DFT results

Compound; Case; Theory; Remark; Result
SiO2 on Si0.75Ge0.25(001) strained to Si; "interstitial H (charge 0; spin moment 1 μB; 0.9 Å into the amorphous SiO2 from the interface; nearest its centre are H at 0.0 Å, Si at 1.5 Å and O at 2.4 Å) in a stack"; PBEsol on HSE06 geometries; "atoms' shifts narrowly missed their lab check; one small model of the interface; the alloy is an ordered stand-in"; "defect-induced ΔE_B(O 1s) (initial state, one atom 2.7 Å from the defect center, higher of 2 distinct values there) 0.06 eV; initial-state shift in the 2p binding energy of one silicon atom caused by the defect centered 2.9 Å away 0.00 eV; initial-state shift in the 2p binding energy of one silicon atom caused by the defect centered 3.1 Å away 0.13 eV; initial-state shift in the 2p binding energy of one silicon atom caused by the defect centered 3.2 Å away 0.00 eV; initial-state shift in the 1s binding energy of one oxygen atom caused by the defect centered 3.2 Å away 0.03 eV; initial-state shift in the 2p binding energy of one silicon atom caused by the defect centered 3.5 Å away 0.04 eV"
amorphous Al2O3 on amorphous InGa3Zn2O8; "O vacancy with added N (charge +5; 5.0 Å into the amorphous Al2O3 from the interface; nearest its centre are N at 0.0 Å, O at 1.2 Å and O at 1.3 Å) in a stack"; PBEsol on HSE06 geometries; "atoms' shifts narrowly missed their lab check; one small model of the interface; includes a wider rearrangement of the stack; atoms move off their sites"; "initial-state shift in the 1s binding energy of one oxygen atom caused by the defect centered 2.8 Å away 0.57 eV; initial-state shift in the 1s binding energy of one oxygen atom caused by the defect centered 3.0 Å away 1.03 eV; initial-state shift in the 2p binding energy of one aluminum atom caused by the defect centered 3.1 Å away 0.96 eV; initial-state shift in the 1s binding energy of one oxygen atom caused by the defect centered 3.2 Å away 3.39 eV; defect-induced O 1s BE shift without final-state effects (one atom 3.3 Å from the defect center, lower signed value of the 2 site types there) 1.41 eV; defect-induced ΔE_B(O 1s) (initial state, one atom 3.3 Å from the defect center, higher of 2 distinct values there) 1.65 eV"
Al2O3/SiO2 on Si(001); "Si dangling bond (backed by three Si) (charge -1; 0.2 Å into the Si from the Si/SiO2 interface at the channel's upper face; nearest its centre are Si at 0.0 Å, Si at 2.4 Å and Si at 2.4 Å) in a stack"; PBEsol on HSE06 geometries; "atoms' shifts narrowly missed their lab check; one small model of the interface"; "initial-state shift in the 1s binding energy of one oxygen atom caused by the defect centered 3.9 Å away -0.25 eV; average initial-state Si 2p BE shift due to the defect for 2 atoms 3.9 Å from its center -0.37 eV; average initial-state O 1s BE shift due to the defect for 2 atoms 4.0 Å from its center -0.29 eV; initial-state shift in the 2p binding energy of one silicon atom caused by the defect centered 4.0 Å away -0.37 eV; initial-state shift in the 2p binding energy of one silicon atom caused by the defect centered 4.1 Å away -0.35 eV; initial-state shift in the 2p binding energy of one silicon atom caused by the defect centered 4.2 Å away -0.30 eV"
amorphous SiO2 between W(110) electrodes with 1.8 more O per nm²; "O vacancy (1.7 Å into the amorphous SiO2 from the electrode's outer plane; nearest its centre are Si at 1.1 Å, O at 1.9 Å and W at 2.0 Å) in a stack"; PBEsol on r2SCAN geometries; "atoms' shifts narrowly missed their lab check; one small model of the interface; the stack has a lower, rebuilt form"; "initial-state shift in the 1s binding energy of one oxygen atom caused by the defect centered 3.9 Å away -0.02 eV; defect-induced O 1s BE shift without final-state effects (one atom 4.0 Å from the defect center, lower signed value of the 2 site types there) -0.07 eV; defect-induced ΔE_B(O 1s) (initial state, one atom 4.0 Å from the defect center, higher of 2 distinct values there) 0.00 eV"
a-Al2O3/1L-WSe2 heterostructure; "O dangling bond (backed by two Al) (charge -1; 1.5 Å into the amorphous Al2O3 from the interface; nearest its centre are O at 0.0 Å, Al at 1.7 Å and Al at 1.7 Å) in a stack"; PBEsol on HSE06+D3(BJ) geometries; "atoms' shifts narrowly missed their lab check; one small model of the interface"; "defect-induced O 1s BE shift without final-state effects (one atom 2.9 Å from the defect center, lower signed value of the 2 site types there) -0.66 eV; defect-induced O 1s XPS binding energy shift in the initial-state approximation, averaged over the 2 atoms forming the higher-valued of 2 sets located 2.9 Å from the center of the defect -0.57 eV; initial-state shift in the 2p binding energy of one aluminum atom caused by the defect centered 3.0 Å away -0.37 eV; initial-state shift in the 1s binding energy of one oxygen atom caused by the defect centered 3.0 Å away -0.56 eV; initial-state shift in the 1s binding energy of one oxygen atom caused by the defect centered 3.1 Å away -0.41 eV; initial-state shift in the 2p binding energy of one aluminum atom caused by the defect centered 3.2 Å away -0.40 eV"
Ge(001) with an overlayer of GeO2; "O vacancy (charge 0; 3.5 Å into the amorphous GeO2 from the interface; nearest its centre are Ge at 1.4 Å, Ge at 1.4 Å and O at 2.6 Å) in a stack"; PBEsol on HSE06 geometries; "atoms' shifts narrowly missed their lab check; one small model of the interface"; "initial-state shift in the 1s binding energy of one oxygen atom caused by the defect centered 3.0 Å away 0.10 eV; initial-state shift in the 2p binding energy of one germanium atom caused by the defect centered 3.3 Å away 0.03 eV; initial-state shift in the 1s binding energy of one oxygen atom caused by the defect centered 3.4 Å away 0.00 eV; initial-state shift in the 1s binding energy of one oxygen atom caused by the defect centered 3.6 Å away -0.08 eV; initial-state shift in the 1s binding energy of one oxygen atom caused by the defect centered 3.7 Å away -0.07 eV; initial-state shift in the 2p binding energy of one germanium atom caused by the defect centered 3.7 Å away 0.01 eV"
HfO2/SiO2/strained-Si0.5Ge0.5(001) stack (Si in-plane lattice parameter); "O vacancy (charge 0; 2.3 Å into the amorphous SiO2 from the Si0.5Ge0.5/SiO2 interface at the channel's upper face; nearest its centre are Si at 1.2 Å, Si at 1.4 Å and O at 2.2 Å) in a stack"; PBEsol on HSE06 geometries; "atoms' shifts narrowly missed their lab check; one small model of the interface; the alloy is an ordered stand-in"; "initial-state shift in the 1s binding energy of one oxygen atom caused by the defect centered 2.8 Å away -0.04 eV; initial-state shift in the 2p binding energy of one silicon atom caused by the defect centered 3.3 Å away -0.04 eV; initial-state shift in the 2p binding energy of one silicon atom caused by the defect centered 3.4 Å away -0.02 eV; initial-state shift in the 2p binding energy of one silicon atom caused by the defect centered 3.5 Å away 0.06 eV; initial-state shift in the 1s binding energy of one oxygen atom caused by the defect centered 3.7 Å away -0.01 eV; average initial-state O 1s BE shift due to the defect for 2 atoms 3.8 Å from its center -0.03 eV"
a-HfO2/1L-WSe2 heterostructure; "O vacancy (charge 0; 6.4 Å into the amorphous HfO2 from the interface; nearest its centre are Hf at 2.0 Å, Hf at 2.0 Å and Hf at 2.0 Å) in a stack"; PBEsol on HSE06+D3(BJ) geometries; "atoms' shifts narrowly missed their lab check; one small model of the interface"; "initial-state shift in the 1s binding energy of one oxygen atom caused by the defect centered 3.5 Å away -0.06 eV; initial-state shift in the 4f binding energy of one hafnium atom caused by the defect centered 3.5 Å away -0.04 eV"